CdBeSe2 in Pmc21; DFT (r2SCAN); pressure coefficient of the band gap dE_g/dP: 42.4 meV/GPa; calculated band gap volume deformation potential: -2.63 eV; calculated dE_g^dir/d ln V: -2.63 eV; bulk modulus −V(∂P/∂V): 62.0 GPa